DFT results

Zn2SnO4 (P4122) with Si on 12.5% of the Zn sites (3.1×10²¹ cm⁻³), periodic array of neutral dopants, site beside 4 O, at the undoped r2SCAN lattice, second-lowest competing form, moved to the site beside 6 O, site symmetry 2; r²SCAN (remark: not checked against measurements); relative energy versus the ground-state form with site point symmetry 1: 0.54 eV; mean bond distance between the silicon atom and its first neighbours: 1.834 Å; minimum nearest-neighbour distance of Si: 1.785 Å; length of the longest bond between silicon and its nearest neighbours: 1.877 Å; deviation of the silicon position from the ideal site: 0.09 Å